bare Mo(110) vs. methylated a-SiO2 as a SiOCH model (2.8 nm⁻² Si-CH3, 1.4 nm⁻² OH), initial uptake of MoCl5 after the inhibitor ethanol (100 Pa; a full layer wherever it stays), precursor at 10 Pa / transition-state theory on r²SCAN+rVV10 (no better than guessing on published processes) (remark: this method missed its lab check on sticking probabilities; first steps on ideal surfaces, not a film's selectivity; one patch of a glass that a learned potential made; the slab may have a lower form; this approach missed its lab check on selectivity; uptake on Mo(110) is rough; uptake on SiOCH is rough) / log10 uptake rate on Mo(110) minus log10 uptake rate on SiOCH at 250 °C: 3.3 / log10 uptake rate on Mo(110) minus log10 uptake rate on SiOCH at 400 °C: 3.7 / log10 uptake rate on Mo(110) minus log10 uptake rate on SiOCH at 550 °C: 3.9